Q: What does GGA-PBEsol give for TiNb3Ga4 in Pmm2 (+3% biaxial strain in the (001) plane)?
A: The density of states within about 0.2 eV of the Fermi level is 0.467 states/eV per atom, the energy relative to the unstrained cell is 26.31 meV/atom and the mean in-plane stress, positive in tension is 8.253 GPa.

Task: estimate the DFT-LDA result for D019 Ti3Sn in P63/mmc (-0.75% uniaxial strain along [0001]) (remark: doubtful: the average over energy may be far from the value at the Fermi level itself, and can even change the other way).
Answer: density of states within about 0.2 eV of the Fermi level 1.122 states/eV per atom

Q: What does TASK give for Mg<sub>2</sub>SnS<sub>4</sub> in I-42m (+3.6% biaxial strain in the (100) plane)?
A: The calculated band gap is 3.73 eV.
In experiments on unstrained Mg2SnS4 (orthorhombic, Pnma), the band gap is 2.05 eV (approximate).

Task: estimate the HSE06+D3(BJ) result for C<sub>10</sub>H<sub>6</sub>Cl<sub>2</sub>AuI<sub>4</sub>N<sub>2</sub> in P-1 (-3% biaxial strain in the (001) plane, other dimensions held).
Answer: calculated band gap 0.00 eV

Task: estimate the GGA-PBEsol result for ScSnN in P-6m2 (at 10 GPa).
Answer: density of states within about 0.2 eV of the Fermi level 0.200 states/eV per atom

Task: estimate the SevenNet-0+D3(BJ) (machine-learned potential) result for rutile TiO2 in P42/mnm.
Answer: formation energy -3.09 eV per atom
Experiment gives it a formation enthalpy of -912 kJ/mol (rutile, 298 K).

Q: What does LDA (VWN) give for TaRh in P4/mmm?
A: The density of states within about 0.2 eV of the Fermi level is 0.731 states/eV per atom and the mean Fermi velocity is 6.436 10⁵ m/s.

Q: What does GGA-PBEsol give for KAlSTe in I2<sub>1</sub>2<sub>1</sub>2<sub>1</sub>?
A: The volume is 30.2 Å³ per atom.

Task: estimate the r2SCAN+D3(BJ) result for LaH<sub>2</sub>Cl in R-3m.
Answer: elastic constant C13 9.99 GPa, elastic constant C33 38.35 GPa, elastic constant C44 9.97 GPa and Poisson's ratio (Hill average) 0.245

Task: estimate the MACE-MPA-0 (machine-learned potential) result for K2NiF4-type La<sub>2</sub>NiO<sub>4</sub> (-1% biaxial strain in the (001) plane).
Answer: energy relative to the unstrained cell 1.985 meV/atom and mean in-plane stress, positive in tension -2.372 GPa

Q: What does rVV10 give for C<sub>6</sub>H<sub>5</sub>BrN<sub>2</sub> in P-1?
A: The volume is 12.1 Å³ per atom.

Q: What does r2SCAN meta-GGA give for CeCu3B in Pm-3m (at the lattice parameters of CeRh3B)?
A: The spin polarisation near the Fermi level is 86.49 %.

Q: What does AM05 give for Ta<sub>3</sub>Ni in Pm-3n (on the lattice of Ta3Pd)?
A: The density of states within about 0.2 eV of the Fermi level is 1.023 states/eV per atom and the largest spin moment on one atom is 0.000 μB.

Task: estimate the GGA-PBEsol result for K<sub>3</sub>BBi<sub>2</sub> in C2/c.
Answer: formation energy -0.02 eV per atom

Q: What does r2SCAN+rVV10 give for VGe<sub>2</sub> in P6<sub>2</sub>22?
A: The formation energy is -0.17 eV per atom.

Q: What does HSE12s give for L10 NiFe in P4/mmm?
A: The density of states within about 0.2 eV of the Fermi level is 0.409 states/eV per atom, the spin polarisation near the Fermi level is -50.09 % and the largest spin moment on one atom is 3.405 μB.
When Fe0.5Ni0.5 (alloy, Fm-3m) is measured, the ordered moment is 2.54 μB (single crystal, for Fe, 300 K, disordered, neutron scattering).

Task: estimate the DFT-LDA result for CrZn<sub>3</sub> in I4/mmm (no spin) (remark: doubtful: it includes the strain energy of another functional's geometry).
Answer: energy relative to the ferromagnetic start 34.86 meV per Cr atom

Task: estimate the r2SCAN meta-GGA result for Ca<sub>3</sub>Au<sub>2</sub>AgTl<sub>3</sub> in P-62m (-1.5% biaxial strain in the (0001) plane).
Answer: volume 24.2 Å³ per atom

Task: estimate the CHGNet 0.3.0 (machine-learned potential) result for PtSeO<sub>4</sub> in Cmcm.
Answer: volume 12.6 Å³ per atom

Task: estimate the r2SCAN meta-GGA result for Ni5Co2Ag4 in Cm.
Answer: formation energy 0.28 eV per atom

Task: estimate the rVV10 result for C<sub>4</sub>H<sub>5</sub>BrIN<sub>3</sub> in P-1 (remark: doubtful).
Answer: electron effective mass 4.67 electron masses

Task: estimate the PET-OMat-S+D3(BJ) (machine-learned potential) result for AgAuS in Ima2 (P1 order with 50% unlike pairs).
Answer: elastic Debye temperature 139.7 K

Q: What does GGA-PBEsol give for Ru<sub>2</sub>PtNiAl<sub>4</sub> in P4mm?
A: The volume is 13.1 Å³ per atom.

Task: estimate the r2SCAN meta-GGA result for Ag<sub>2</sub>SbInSe<sub>4</sub> in Ama2.
Answer: formation energy -0.26 eV per atom